Calculated properties

We ran DFT-PBEsol on a (001)-oriented slab of zirconium manganese germanide (ZrMnGe) (ca. 14 Å thick, in the ordered crystal's own setting) and found that its theoretical electronic band gap is 0.00 eV.
When titanium rhodium tin germanide (Ti3Rh6Sn2Ge) (space group No. 71) is calculated with DFT-HSE06, the formation energy per atom is -1.00 eV per atom.
When the neutral Vac_{Se} defect (site 1 of 5) in a sheet of zirconium tin selenide (Zr4SnSe10) (relative to the pure elements, supercell of 30 atoms) is calculated with r2SCAN+SOC (remark: doubtful: it includes the strain energy of another functional's geometry), the energy of formation is 2.77 eV.
When the (110) face of cadmium mercury selenide (Cd3HgSe4) (space group No. 31) (11.3 Å thick) is calculated with HISS (remark: doubtful: it includes the strain energy of another functional's geometry), the surface energy is 0.28 J/m^2.
We ran DFT-HSE06 on the (11-20) face of hafnium palladium phosphide (HfPd2P2) (space group No. 164) (7.8 Å thick) (remark: doubtful: it includes the strain energy of another functional's geometry) and found that its surface energy is 1.11 J/m^2.
When the neutral Vac_{Au} defect in strontium gold antimonide (Sr2AuSb) (space group No. 225) (32-atom supercell) is calculated with DFT-r2SCAN, the mean radial displacement of the defect's first coordination shell (positive outward) is 0.054 Å and the maximum change in position of a host atom is 0.055 Å.
When the neutral Vac_{Al} defect in L21 HfCu2Al (32-atom supercell) is calculated with r2SCAN+SOC, the DOS within ~0.4 eV of E_F is 0.302 states/eV per atom.
When MgLaCu2Al intermetallic (space group No. 119) is calculated with DFT-PBEsol, the mean atomic volume is 19.3 Å³ per atom.
We ran DFT-PBEsol on SrPdP (space group I41md) and found that its lowest optical-branch frequency at the BZ center (negative for an imaginary mode) is 102.9 cm⁻¹.
We ran DFT-HSE06 on Pd2NiAu3Sn6 intermetallic (space group No. 12) and found that its DOS within ~0.4 eV of E_F is 0.303 states/eV per atom.
We ran optB88-vdW on barium cadmium antimonide (Ba2Cd2Sb3) (space group No. 12) and found that its theoretical HOMO-LUMO gap is 0.000 eV.
When a (100)-oriented slab of nickel sulfide (NiS2) (≈9 Å thick, S → Se substitution at the outermost S sites) is calculated with HISS, the theoretical electronic band gap is 0.00 eV.
We ran DFT-r2SCAN on the neutral Na_{Ta} defect in sodium barium tantalum oxide (NaBaTa2O6) (space group No. 65) (30-atom supercell) and found that its DOS within ~0.4 eV of E_F is 0.510 states/eV per atom.
We ran mBEEF on the (0001) face of palladium gold antimonide (Pd3AuSb8) (space group No. 148) (3.8 Å thick) (remark: doubtful) and found that its electron work function is 4.53 eV.
We ran PET-OMAD-S (machine-learned potential) on the neutral Vac_{Y} defect (next to 3 Sb and 3 Te) in Y8SnSb3Te4 (space group No. 166) (relative to the pure elements, supercell of 32 atoms) and found that its energy of formation is 2.29 eV.
When a (11-20) film of YCuP (about 8 Å thick (on the ordered crystal's own axes), with Au for the outermost Cu) is calculated with DFT-PBEsol, the electron work function is 4.47 eV.